With r²SCAN, we obtain for Ca2Mn2NiAs3 in P63/mmc a maximum magnetic moment on an individual atom of 3.95 μB, a magnetisation μ0M of 0.00 T, a modulus of the electron spin polarization P(EF) of 0.0 % and an energy of the lowest non-ferromagnetic order relative to the ferromagnetic state of -342 meV per magnetic atom.

With r²SCAN+U+rVV10, we obtain for the barium chromium oxide BaCrO3 in Cc a maximum magnetic moment on an individual atom of 1.51 μB, a magnetisation μ0M of 0.00 T and an energy of the lowest non-ferromagnetic order relative to the ferromagnetic state of -12.2 meV per magnetic atom.

Calculations on FePd2Cu2Be5 in P4/mmm with r²SCAN yield a maximum magnetic moment on an individual atom of 2.65 μB, a magnetisation μ0M of 0.00 T, a modulus of the electron spin polarization P(EF) of 0.0 % and an energy of the lowest non-ferromagnetic order relative to the ferromagnetic state of -3 meV per magnetic atom.

With r²SCAN+rVV10, we obtain for CuNb3Se6 in P6322 (remark: the magnetic order is undecided) a maximum magnetic moment on an individual atom of 0.27 μB, a magnetisation μ0M of 0.00 T, a modulus of the electron spin polarization P(EF) of 0.0 % and an energy of the lowest non-ferromagnetic order relative to the ferromagnetic state of -3 meV per magnetic atom.

With GGA-PBE, we obtain for intermetallic Mn4Co5Sn in R-3m a maximum magnetic moment on an individual atom of 2.93 μB, a magnetisation μ0M of 1.61 T, a modulus of the electron spin polarization P(EF) of 100 % and an energy of the lowest non-ferromagnetic order relative to the ferromagnetic state of 97 meV per magnetic atom.

Calculations on the potassium uranium oxide K3U4O12 in R-3m with r²SCAN+U (remark: the magnetic order is undecided) yield a maximum magnetic moment on an individual atom of 0.75 μB, a magnetisation μ0M of 0.09 T and an energy of the lowest non-ferromagnetic order relative to the ferromagnetic state of 0.0 meV per magnetic atom.

Calculations on Ti2VH6 in I4/mmm with r²SCAN yield a maximum magnetic moment on an individual atom of 1.12 μB, a magnetisation μ0M of 0.31 T, a modulus of the electron spin polarization P(EF) of 20 % and an energy of the lowest non-ferromagnetic order relative to the ferromagnetic state of 7 meV per magnetic atom.

Calculations on the yttrium bismuth fluoride Y4Bi2F in I4/mmm with r²SCAN (remark: the magnetic order is undecided) yield a maximum magnetic moment on an individual atom of 0.07 μB, a magnetisation μ0M of 0.04 T, a modulus of the electron spin polarization P(EF) of 0.0 % and an energy of the lowest non-ferromagnetic order relative to the ferromagnetic state of 0.5 meV per magnetic atom.

Calculations on GdMgIn in P63/mmc with r²SCAN (remark: the magnetic order is undecided) yield a maximum magnetic moment on an individual atom of 7.37 μB, a magnetisation μ0M of 1.17 T, a modulus of the electron spin polarization P(EF) of 15 % and an energy of the lowest non-ferromagnetic order relative to the ferromagnetic state of 1 meV per magnetic atom.

Calculations on the potassium iron molybdenum oxide KFeMoO5 in Ima2 with r²SCAN+U yield a maximum magnetic moment on an individual atom of 3.67 μB, a magnetisation μ0M of 0.00 T and an energy of the lowest non-ferromagnetic order relative to the ferromagnetic state of -222 meV per magnetic atom.

Calculations on the lithium silver fluoride Li2AgF6 in C2/m with r²SCAN yield a maximum magnetic moment on an individual atom of 0.40 μB, a magnetisation μ0M of 0.00 T and an energy of the lowest non-ferromagnetic order relative to the ferromagnetic state of -10 meV per magnetic atom.

Calculations on LiCr(BF4)F2 in P-1 with r²SCAN+U yield a maximum magnetic moment on an individual atom of 2.85 μB, a magnetisation μ0M of 0.00 T and an energy of the lowest non-ferromagnetic order relative to the ferromagnetic state of -500 meV per magnetic atom.

Calculations on intermetallic Mn2CoNi in Pm-3m with r²SCAN yield a maximum magnetic moment on an individual atom of 3.40 μB, a magnetisation μ0M of 2.20 T, a modulus of the electron spin polarization P(EF) of 83 % and an energy of the lowest non-ferromagnetic order relative to the ferromagnetic state of 158 meV per magnetic atom.

Calculations on Rb2MoF6 in Cmc21 with r²SCAN+U (remark: the magnetic order is undecided) yield a maximum magnetic moment on an individual atom of 1.09 μB, a magnetisation μ0M of 0.15 T and an energy of the lowest non-ferromagnetic order relative to the ferromagnetic state of 0.0 meV per magnetic atom.

Calculations on Rb2InCrCl6 in Fm-3m with r²SCAN+U+rVV10 yield a maximum magnetic moment on an individual atom of 2.96 μB, a magnetisation μ0M of 0.00 T and an energy of the lowest non-ferromagnetic order relative to the ferromagnetic state of -40 meV per magnetic atom.

Calculations on the silver rhodium fluoride AgRhF6 in P-1 with r²SCAN+rVV10 yield a maximum magnetic moment on an individual atom of 0.67 μB, a magnetisation μ0M of 0.23 T and an energy of the lowest non-ferromagnetic order relative to the ferromagnetic state of 11 meV per magnetic atom.

Calculations on Gd3CrO5Te in P4mm with r²SCAN+U yield a maximum magnetic moment on an individual atom of 6.93 μB, a magnetisation μ0M of 0.00 T and an energy of the lowest non-ferromagnetic order relative to the ferromagnetic state of -18 meV per magnetic atom.

With r²SCAN, we obtain for the silver ruthenium oxide AgRuO3 in Fd-3m a maximum magnetic moment on an individual atom of 1.34 μB, a magnetisation μ0M of 0.00 T, a modulus of the electron spin polarization P(EF) of 0.0 % and an energy of the lowest non-ferromagnetic order relative to the ferromagnetic state of -57 meV per magnetic atom.

Calculations on Cs4Fe3I5O24 in P2 with r²SCAN+U (remark: the magnetic order is undecided) yield a maximum magnetic moment on an individual atom of 3.75 μB, a magnetisation μ0M of 0.00 T and an energy of the lowest non-ferromagnetic order relative to the ferromagnetic state of -70 meV per magnetic atom.

Calculations on the cesium silver chromium telluride CsAgCrTe2 in Cccm with r²SCAN yield a maximum magnetic moment on an individual atom of 3.61 μB, a magnetisation μ0M of 0.00 T and an energy of the lowest non-ferromagnetic order relative to the ferromagnetic state of -18 meV per magnetic atom.

With r²SCAN, we obtain for the manganese thallium arsenide MnTlAs in P4/nmm a maximum magnetic moment on an individual atom of 3.89 μB, a magnetisation μ0M of 0.00 T, a modulus of the electron spin polarization P(EF) of 0.0 % and an energy of the lowest non-ferromagnetic order relative to the ferromagnetic state of -364.5 meV per magnetic atom.

With r²SCAN, we obtain for the lithium chromium boride LiCrB4 in P6/mmm a maximum magnetic moment on an individual atom of 1.86 μB, a magnetisation μ0M of 0.00 T, a modulus of the electron spin polarization P(EF) of 0.0 % and an energy of the lowest non-ferromagnetic order relative to the ferromagnetic state of -207.3 meV per magnetic atom.

Calculations on the zinc manganese selenide ZnMn2Se4 in Fd-3m with r²SCAN yield a maximum magnetic moment on an individual atom of 3.97 μB, a magnetisation μ0M of 0.62 T, a modulus of the electron spin polarization P(EF) of 100 % and an energy of the lowest non-ferromagnetic order relative to the ferromagnetic state of 59 meV per magnetic atom.

Calculations on the titanium vanadium oxide TiVO4 in Cmmm with r²SCAN (remark: the magnetic order is undecided) yield a maximum magnetic moment on an individual atom of 0.82 μB, a magnetisation μ0M of 0.19 T, a modulus of the electron spin polarization P(EF) of 100 % and an energy of the lowest non-ferromagnetic order relative to the ferromagnetic state of 1 meV per magnetic atom.